{"compound": "Sc3SeS2", "space_group": "Immm", "method": "SevenNet-0 (machine-learned potential)", "remark": "without LO-TO splitting", "ω_max(Γ) [cm⁻¹]": 275}
{"compound": "YCuSTe(010) slab", "space_group": "P2₁/c, No. 14", "system": "11.0 Å slab", "method": "HISS+SOC", "VBM depth below vacuum [eV]": 5.79}
{"compound": "Ti₃Cu₂O", "space_group": "P4₁32, No. 213", "system": "neutral interstitial oxygen, 24-atom simulation cell, with respect to the elemental phases", "method": "r2SCAN", "ΔE_f [eV]": -3.32}
{"compound": "RuRh(10-10) slab", "space_group": "P-3m1, No. 164", "system": "9.3 Å slab", "method": "PBEsol", "density of electronic states g(E) within roughly 0.2 eV on either side of the Fermi level [states/eV per atom]": 1.428}
{"compound": "AgIn₅", "system": "(010) slab, approximately 13 Å thick, with Cd on the outermost In sites", "method": "HSE06", "calculated band gap [eV]": 0.00}
{"compound": "Cr3Si-type Nb₃Si", "system": "lithium atom occupying a niobium lattice site, substituted fraction x = 1/24", "method": "HSE06", "density of electronic states g(E) within roughly 0.4 eV on either side of the Fermi level [states/eV per atom]": 0.706}
{"compound": "K2NaRhH6", "space_group": "P-3m1", "system": "Ba substituting for K, 1 in 12", "method": "r2SCAN", "a-axis length [Å]": 5.799, "lattice constant c [Å]": 5.627, "mean dopant-site bond length (CN = 9) [Å]": 2.792, "ΔV/V (per-atom volumes) [%]": -0.707}
{"compound": "TbAg₂Si₂(100) slab", "space_group": "I4/mmm, No. 139", "system": "4.1 Å slab", "method": "r2SCAN", "density of electronic states g(E) within roughly 0.2 eV on either side of the Fermi level [states/eV per atom]": 0.849, "DOS spin polarization near E_F [%]": -66.22, "highest spin magnetic moment among all atomic sites [μ_B]": 5.957}
{"compound": "Mg₂SiO₄ (magnesium orthosilicate)", "space_group": "Cmc2₁, No. 36", "system": "sodium atom occupying a silicon lattice site, substituted fraction x = 1/6", "method": "HISS", "remark": "doubtful", "calculated widest band gap in the vicinity of the Fermi level [eV]": 4.493, "calculated HOMO-LUMO gap [eV]": 0.121, "net magnetic moment of the simulation cell (spin only) [μ_B]": 1, "highest spin magnetic moment among all atomic sites [μ_B]": 0.761, "expt.": "undoped Mg2SiO4 (forsterite, Pnma): band gap 7.8 eV"}
{"compound": "MnCr2O8", "space_group": "P-3", "system": "sheet, 1 layer", "method": "LDA", "highest spin magnetic moment among all atomic sites [μ_B]": 2.670}
{"compound": "ScNi₂Ga", "space_group": "Fm-3m, No. 225", "system": "titanium atom occupying a scandium lattice site, substituted fraction x = 1/8", "method": "r2SCAN", "density of electronic states g(E) within roughly 0.4 eV on either side of the Fermi level [states/eV per atom]": 0.635}
{"compound": "Mg₂ZrRh", "space_group": "C2/m, No. 12", "method": "r2SCAN", "a-axis length [Å]": 6.126, "cell parameter along the b axis [Å]": 6.126, "lattice constant c [Å]": 8.848}